{"formula": "C10H14O4Pt", "sg": "P-1, No. 2", "case": "at 4 GPa", "xc": "HISS", "remark": "doubtful", "hole mass (harmonic mean over directions) [m_e]": 1.226}
{"formula": "InGaS2", "sg": "P3m1", "xc": "LDA", "hole mass (harmonic mean over directions) [m_e]": 0.351}
{"formula": "LiLuO2", "sg": "I41/amd", "case": "-0.75% biaxial strain in the (110) plane", "xc": "TASK", "hole mass (harmonic mean over directions) [m_e]": 0.988}
{"formula": "C6H12Se2", "sg": "P-1, No. 2", "xc": "r2SCAN", "remark": "doubtful", "hole mass (harmonic mean over directions) [m_e]": 4.301}
{"formula": "Ta3V3N10", "sg": "Amm2", "case": "+1% biaxial strain in the (001) plane, other dimensions held", "xc": "TM", "hole mass (harmonic mean over directions) [m_e]": 0.468}
{"formula": "B8AsP3Sb4", "sg": "C2, No. 5", "xc": "r2SCAN", "hole mass (harmonic mean over directions) [m_e]": 0.320}
{"formula": "WGeO4", "sg": "Pnna", "case": "-1% biaxial strain in the (001) plane", "xc": "PBEsol", "remark": "doubtful: the cell may not be fully relaxed", "hole mass (harmonic mean over directions) [m_e]": 2.787}
{"formula": "SrSiNbVO8", "sg": "P3, No. 143", "xc": "HSE06", "remark": "doubtful", "hole mass (harmonic mean over directions) [m_e]": 1.993}
{"formula": "BaYNaTe3", "sg": "Cmcm, No. 63", "xc": "PBEsol", "hole mass (harmonic mean over directions) [m_e]": 0.359, "shear modulus (Hill average) [GPa]": 18.12, "Young's modulus (Hill average) [GPa]": 46.11, "Poisson's ratio (Hill average)": 0.272, "longitudinal speed of sound in a polycrystal [km/s]": 3.287}
{"formula": "In3AlP3As", "sg": "P3m1, No. 156", "case": "-2.25% biaxial strain in the (0001) plane, other dimensions held", "xc": "TASK", "hole mass (harmonic mean over directions) [m_e]": 0.284}
{"formula": "CaTiF6", "sg": "Fm-3m", "case": "+2% biaxial strain in the (001) plane", "xc": "HSE06", "remark": "doubtful", "hole mass (harmonic mean over directions) [m_e]": 5.239}
{"formula": "Ga2TeSe", "sg": "P3m1, No. 156", "xc": "MS-B86bl", "hole mass (harmonic mean over directions) [m_e]": 0.313}
{"formula": "Cu2In2S3Te", "sg": "C2, No. 5", "xc": "r2SCAN", "hole mass (harmonic mean over directions) [m_e]": 0.269}
{"formula": "CClN", "sg": "I4mm, No. 107", "case": "at 4.5 GPa", "xc": "r2SCAN", "hole mass (harmonic mean over directions) [m_e]": 1.152}
{"formula": "alpha-tetrathiafulvalene (C6H4S4)", "sg": "P21/c, No. 14", "case": "at 1 GPa", "xc": "r²SCAN+rVV10", "hole mass (harmonic mean over directions) [m_e]": 1.796}
{"formula": "Pb2ZrTiO6", "sg": "Pmm2, No. 25", "case": "+1.5% biaxial strain in the (001) plane", "xc": "PBEsol", "remark": "doubtful", "hole mass (harmonic mean over directions) [m_e]": 0.541}